Computed values

NaLa2AlS5 [No. 36] / r2SCAN / energy separation between the two highest valence bands 0.19 eV
TiPd5Sb [No. 123] / r2SCAN / CIELAB lightness 84 / a* value 0.00 / color parameter b* 4 / C* value in CIELAB color space 4
NaIrH2Cl8 [C2/m] / HSE06 / computed smallest valence-to-conduction band separation at the same k-point 1.29 eV
Sr2InAs2 [No. 36] / r2SCAN+rVV10 / resistivity × MFP, worst axis 191 ×10⁻¹⁶ Ω m²
RbTlPdBr4 [Pmmm] / r2SCAN+rVV10 / normalized first moment of the occupied Pd 4d projected density of states about the VBM -1.60 eV / electron occupation of the 4p subshell per bromine atom 5.4 / normalized first moment of the occupied Br 4p projected density of states about the VBM -2.03 eV
Ca2Ni3RhSi4 [No. 115] / r2SCAN / real part of the dielectric constant at a wavelength of 633 nm -5.8 / imaginary part of the dielectric function at 633 nm 15
HfTa2Pd9 [No. 139] / r2SCAN / electron occupation of the 5d subshell per hafnium atom 2.8 / occupied Hf 5d band center relative to the Fermi level -3.00 eV / electron occupation of the 5d subshell per tantalum atom 3.7 / occupied Ta 5d band center relative to the Fermi level -3.21 eV / electron occupation of the 4d subshell per palladium atom 9.2 / occupied Pd 4d band center relative to the Fermi level -3.45 eV
Ti2Fe2Cu2GaAl [P-4m2] / r2SCAN / maximum sphere-projected spin moment 1.93 Bohr magnetons / energy of the lowest competing magnetic order relative to the lowest altermagnetic order -1.3 meV per magnetic atom